Computed values

[TASK] C on N's site near the interface of Al2O3 on GaN(0001), 1.5 Å into the GaN from interface 1, the Ga face, (0001), of GaN against Al2O3 (remark: one site in one model; shallow levels aren't counted): equilibrium trap charge state with the Fermi level at E_v of GaN = 0.00 e, stable charge state at the CBM of GaN = -1 e
[HISS] N vacancy plus Cl close to the interface between SiO₂ and a polar face of GaN, 1.3 Å into the GaN from interface 1, the Ga face, (0001), of GaN against SiO2 (remark: one site in one model; shallow levels aren't counted): equilibrium trap charge state with the Fermi level at E_v of GaN = 2 e, stable charge state at the CBM of GaN = 0.00 e
[HISS] nitrogen vacancy near the HfO₂/GaN(0001) interface, 0.9 Å into the GaN from interface 2, the N face, (000-1), of GaN against HfO2, at a site bonded to 3 Ga + 1 Hf (remark: one site in one model; shallow levels aren't counted; the defect moves or rebonds away from this site; includes a wider rearrangement of the stack): equilibrium trap charge state with the Fermi level at E_v of GaN = 3 e, stable charge state at the CBM of GaN = -1 e
[HSE06 hybrid DFT] N vacancy with 2 H atoms added near the interface between Si₃N₄ and the polar faces of GaN, 6.0 Å into the GaN from interface 2, the N face, (000-1), of GaN against Si3N4 (remark: one site in one model; shallow levels aren't counted; its depth differs with its charge): equilibrium trap charge state with the Fermi level at E_v of GaN = 3 e, stable charge state at the CBM of GaN = -1 e